Computed values

[r2SCAN+rVV10] NiAl2Se4 (P-3m1): enthalpy of formation = -0.80 eV per atom
[HSE06 with spin-orbit coupling] GaGe2Sb (I-42d): theoretical bandgap = 0.27 eV
[DFT (r2SCAN)] CaCdGe (P-62m): mean atomic volume = 23.0 Å^3/atom
[DD-RSH-CAM with spin-orbit coupling] RuMo2Se4 (P-1): theoretical smallest vertical gap relative to the band gap Eg, both from DD-RSH-CAM = 0.00 eV
[DFT (r2SCAN)] Pr7CrNb8O32 (C2): density = 5.96 g/cm3, decomposition energy (negative if stable) = 43 meV per atom
[DFT (r2SCAN)] BaBeSiO4 (Cm): bulk modulus B0 = 96 GPa
[DFT (PBEsol)] marcasite-type RuN2: mean atomic volume = 8.8 Å^3/atom
[the study of a defect (r2SCAN+rVV10, against HSE06's band edges)] Cd5Se4S (P3m1), Sb_Se: defect formation energy E_f (EF at midgap, most favorable chemical potentials) = 1.30 eV